ScZr2In in I4/mmm, species: O2, start: crystal
functional: r2SCAN
first-step gravimetric O2 capacity: 1.6 %

rhombohedral La2NiO6Zn in R-3
functional: r2SCAN+U
compression modulus: 175 GPa

chalcopyrite zinc germanium diarsenide in I-42d
functional: HSE06
HSE06 Fermi surface complexity factor for electrons: 0.9
smallest principal electron effective mass (HSE06): 0.06 m_0
HSE06 conduction-band effective mass in the heavy-mass direction: 0.06 m_0
smallest HSE06 direct gap between the first and second conduction bands near the band edge: 0.68 eV
assured Fermi surface complexity factor for electrons from HSE06: 0.9
assured electron density-of-states effective mass (HSE06): 0.06 m_0

orthorhombic PtSi (101) grown on cubic Rh (100), coincidence cell 3
functional: r2SCAN+rVV10
ideal work of separation: 4.20 J/m2
minimum interfacial distance: 2.31 Å
contact potential difference: -0.0323 eV